Computed values

* MnTa2W, thin (100)-oriented layer, thickness ≈ 9 Å, indexed as {110} in the underlying cubic cell, Re substituted for the outermost Mn: r²SCAN WF 4.89 eV
* Ga2La5Ru3 [I2_13, No. 199], neutral ruthenium-on-lanthanum antisite (RuLa) (4-fold site), 40-atom host supercell, chemical potentials taken from the elemental phases: HSE (remark: doubtful: it includes the strain energy of another functional's geometry) defect formation enthalpy ΔHf 2.39 eV
* Rb3NaRu2O8 [P-3m1], neutral Rb vacancy (6-fold site), 42-atom cell: HSE theoretical largest spacing between adjacent energy levels near the Fermi level 1.941 eV, net magnetic moment of the simulation cell (spin only) 11 μ_B, maximum spin magnetic moment on a single atom 0.749 μ_B
* KCu2BiCl6 [R-3], neutral K vacancy, 40-atom cell: HSE theoretical largest spacing between adjacent energy levels near the Fermi level 3.171 eV, theoretical energy separation between the highest filled and lowest empty states 0.000 eV, net magnetic moment of the simulation cell (spin only) 1 μ_B, maximum spin magnetic moment on a single atom 0.116 μ_B
* CaCl2O4 [Ccce, No. 68], isolated sheet, number of layers: 1: r²SCAN+D4 CBM depth below vacuum 1.33 eV
* F3InTl (100) surface [I4/mmm, No. 139], 4.3 Å thick layer: HSEsol theoretical direct band gap 4.932 eV
* CsNaPo (100) surface [P4/nmm, No. 129], 10.7 Å thick layer: GGA-PBEsol theoretical direct band gap 1.476 eV
* ordered Sn0.6Si0.3Ge0.1 [Imm2, No. 44]: r²SCAN density ρ 4.988 g/cm³, mean nearest-neighbour distance 2.605 angstrom, a 4.302 angstrom, length of lattice vector b 4.347 angstrom, cell parameter along the c axis 30.94 angstrom, average distance from Si to its 4 nearest neighbors 2.556 angstrom
* Pt2AgCu4 [R3m]: PET-MAD-S 1.6 (machine-learned potential) second-order elastic constant C44 49.96 GPa, Poisson's ratio (Hill) 0.321, longitudinal wave speed cL in a polycrystal 4.345 km s⁻¹, isotropic aggregate VS 2.229 km s⁻¹, ΘD (elastic) 311.2 K
* Al2GaNP2 [Imm2, No. 44]: WC theoretical bandgap 0.36 eV
* CaF5Mn [C2/c, No. 15], zinc on the manganese site (ZnMn), substitution level 1/4: PBEsol+DMFT (remark: not the ground state) maximum long-time d-shell magnetic moment in the paramagnetic phase 3.858 μ_B, maximum instantaneous local moment of a d shell 3.922 μ_B
* Mo2CoNi [I4/mmm], (100) surface, 5.5 Å film: DFT-LDA N(E) within ~0.2 eV of EF 1.266 states/eV per atom, spin polarization ratio near the Fermi energy -3.89 %, maximum spin magnetic moment on a single atom 0.643 μ_B
* BaGa2Se2Te2 [Cccm], neutral Te-on-Ga antisite, 42-atom cell, from the pure elements: GAM (remark: doubtful: it includes the strain energy of another functional's geometry) defect formation enthalpy ΔHf 3.03 eV
* Ba2CN2BrI [Cm], neutral I vacancy, 28-atom cell: DD-r²SCANH theoretical largest spacing between adjacent energy levels near the Fermi level 3.405 eV, theoretical energy separation between the highest filled and lowest empty states 1.912 eV, net magnetic moment of the simulation cell (spin only) 1 μ_B, maximum spin magnetic moment on a single atom 0.017 μ_B
* BiCsSTe (11-20) surface [R3m, No. 160], 8.7 Å thick layer: sX-LDA theoretical direct band gap 2.049 eV
* Cr2N5W3 [P-6m2, No. 187], niobium on the tungsten site (NbW) (site 2 of 2), substitution level 1/12: r²SCAN+SOC N(E) within ~0.4 eV of EF 0.681 states/eV per atom
* AlAsGa7Sb7 [R3m, No. 160], neutral antimony-on-gallium antisite (SbGa) (site 6 of 7), 48-atom simulation cell: r²SCAN (remark: doubtful) net magnetic moment of the simulation cell (spin only) 0.125 μ_B, maximum spin magnetic moment on a single atom 0.029 μ_B
* AuGa2Pd2 (100) surface [P4/mbm, No. 127], 10.7 Å thick layer: r²SCAN surface energy 1.30 J m⁻²
* Cd3S2Se (010) surface [Cc, No. 9], 7.3 Å thick layer: HSEsol ionisation energy 6.46 eV
* Cl4Cu [C2/m, No. 12]: r²SCAN+D3(BJ) average distance from Cu to its 4 nearest neighbors 2.248 angstrom
* Co2FeGeSi [Pmma, No. 51]: r²SCAN (remark: doubtful: it includes the strain energy of another functional's geometry) E_mix (ref. FeCo2Ge2 and FeCo2Si2, both Pmma) 12.01 meV atom⁻¹
* CaCuLaTe3 [P2_1/m, No. 11]: r²SCAN average electron effective mass 0.46 m_e
* Li5Tl2 [R-3m, No. 166], indium on the thallium site (InTl), substitution level 1/8: r²SCAN N(E) within ~0.4 eV of EF 0.334 states/eV per atom
* Br2CdI4InRb [C2, No. 5]: GGA-PBEsol cell volume per atom 41.3 A^3/atom